Simulation summary

We ran r²SCAN+rVV10 on In3Te4Cl (Cm, monoclinic) and found that its mean effective mass m* of the heavier charge carrier is 0.80 m_0.

We ran r²SCAN on CaLiSb (Pnma, orthorhombic) and found that its mean effective mass m* of the heavier charge carrier is 0.51 m_0.

We ran r²SCAN+rVV10 on Pb5Ba3S8 (Pmm2, orthorhombic) and found that its mean effective mass m* of the heavier charge carrier is 0.54 m_0.

When Pb2K2O3 (I2_13, cubic) is calculated with r²SCAN, the mean effective mass m* of the heavier charge carrier is 0.51 m_0.

When In2HgSe4 (I-4, tetragonal) is calculated with r²SCAN, the mean effective mass m* of the heavier charge carrier is 0.74 m_0.

When monoclinic Cu2GeS3 is calculated with r²SCAN+rVV10, the mean effective mass m* of the heavier charge carrier is 0.64 m_0.

When Sr3B2O6 (R-3c, rhombohedral) is calculated with r²SCAN+rVV10, the mean effective mass m* of the heavier charge carrier is 2.82 m_0 and the electron–hole mass asymmetry (larger mean mass divided by smaller) is 5.85.

We ran r²SCAN+rVV10 on vacancy-ordered double perovskite HfCs2Cl6 and found that its mean effective mass m* of the heavier charge carrier is 2.45 m_0 and its electron–hole mass asymmetry (larger mean mass divided by smaller) is 1.08.

We ran r²SCAN+rVV10 on CsGeIBr2 (P2_12_12_1, orthorhombic) and found that its mean effective mass m* of the heavier charge carrier is 1.91 m_0.

When Ga2InAsP2 (Cm, monoclinic) is calculated with r²SCAN+rVV10, the mean effective mass m* of the heavier charge carrier is 0.37 m_0.

We ran r²SCAN on NbTlO3 (Pm-3m, cubic) and found that its mean effective mass m* of the heavier charge carrier is 0.51 m_0.

We ran r²SCAN+rVV10 on Tl17O7Br3 (P6_3/mmc, hexagonal) and found that its mean effective mass m* of the heavier charge carrier is 0.82 m_0.

We ran r²SCAN+rVV10 on HfRb2I6 (P4/mnc, tetragonal) and found that its mean effective mass m* of the heavier charge carrier is 1.38 m_0 and its electron–hole mass asymmetry (larger mean mass divided by smaller) is 1.03.

When Si3P2 (Imma, orthorhombic) is calculated with r²SCAN, the mean effective mass m* of the heavier charge carrier is 0.35 m_0.

We ran r²SCAN+rVV10 on Tl2SeBr4Cl2 (I4/mmm, tetragonal) and found that its mean effective mass m* of the heavier charge carrier is 1.57 m_0.

We ran r²SCAN on Ba2CaWO6 (Fm-3m) and found that its mean effective mass m* of the heavier charge carrier is 2.52 m_0 and its electron–hole mass asymmetry (larger mean mass divided by smaller) is 2.87.

When cubic Ag2O (Pn-3m) is calculated with r²SCAN, the mean effective mass m* of the heavier charge carrier is 1.13 m_0.

We ran r²SCAN+rVV10 on NaCaIBr2 (Cmcm) and found that its mean effective mass m* of the heavier charge carrier is 1.02 m_0 and its electron–hole mass asymmetry (larger mean mass divided by smaller) is 1.19.

When Mg2CaSb2 (P-3m1, trigonal) is calculated with r²SCAN+rVV10, the mean effective mass m* of the heavier charge carrier is 0.33 m_0.

We ran r²SCAN+rVV10 on chalcopyrite ZnSiAs2 and found that its mean effective mass m* of the heavier charge carrier is 0.35 m_0.

We ran r²SCAN on AgP8I (Pm, monoclinic) and found that its mean effective mass m* of the heavier charge carrier is 0.37 m_0.

We ran r²SCAN on TlSeH (I4/m) and found that its mean effective mass m* of the heavier charge carrier is 0.35 m_0.

We ran r²SCAN on Cd2SrSb2 (P-3m1, trigonal) and found that its mean effective mass m* of the heavier charge carrier is 0.30 m_0.

We ran r²SCAN+rVV10 on HfPbS3 (Pnma, orthorhombic) and found that its mean effective mass m* of the heavier charge carrier is 1.00 m_0.